Crystal & Symmetry & System & Functional & Remark & Result \\
\hline
MnRe3Au4Ga8 & Fmm2 & - & PBEsol & - & average volume per atom 15.7 Å^3/atom \\
PtPd3In4 & R-3m & neutral point defect Pd(In) (next to 7 Pd and 1 Pt), 32-atom cell & r2SCAN+SOC & - & average DOS within approximately ±0.4 eV of the Fermi level 0.340 states/eV per atom \\
Ba2SnBiO6 & Fm-3m & point defect Fe(Bi), 1 in 4 & PBEsol & doubtful & energy of substitution 0.09 eV \\
BaRu2O6(100) surface & Pbam & 9.0 Å film & mBEEF & - & work function 5.11 eV \\
GaAlNAs(100) surface & Pmn21 & 3.5 Å film & r2SCAN & - & conduction band minimum below the vacuum level 3.39 eV \\
CaMg3Al8 & P3m1 & neutral Al vacancy (site 3 of 4), 36-atom cell, from the pure elements & PBEsol & - & energy of formation 0.82 eV \\
Ti2Fe3Pt4 & C2/m & - & PBEsol & - & average DOS within approximately ±0.2 eV of the Fermi level 0.807 states/eV per atom; spin polarization around the Fermi energy -21.47 %; G_VRH 93.59 GPa; Young's modulus (Voigt–Reuss–Hill average) 245.6 GPa; max. atomic spin moment ms 2.618 μB; Poisson's ratio from the Hill-averaged bulk and shear moduli 0.312 \\
Ba2Si (dibarium silicide) & Pnma & point defect As(Si), 1 in 8 & HSE06 & - & calculated largest energy gap near the Fermi level 0.346 eV; calculated gap between the highest occupied and lowest unoccupied levels 0.000 eV \\
SnGe2SSe2 & P1 & - & PBEsol & - & lattice parameter a 3.959 Å; b lattice parameter 8.078 Å; c 8.905 Å \\
Pt4GaSn & P4/mmm & - & PBEsol & - & average DOS within approximately ±0.4 eV of the Fermi level 0.343 states/eV per atom \\
KLaSSe & R3m & - & r2SCAN & - & electron effective mass 0.68 m0 \\
Ag3Cu2 & R-3m & - & r2SCAN+rVV10 & - & average DOS within approximately ±0.4 eV of the Fermi level 0.279 states/eV per atom \\
SrPdAuSi2(100) surface & I-4m2 & 4.3 Å film & HISS & doubtful & average DOS within approximately ±0.2 eV of the Fermi level 0.403 states/eV per atom \\
RuTlF6 & R-3m & - & LDA & - & electron effective mass 1.70 m0 \\
Ti7Nb3(110) surface & C2/m & 13.0 Å film & HSEsol & doubtful: it includes the strain energy of another functional's geometry & surface energy 2.21 J/m2 \\
IrCo5(010) surface & Cm & 7.6 Å film & SevenNet-0 (machine-learned potential) & - & surface energy 2.56 J/m2 \\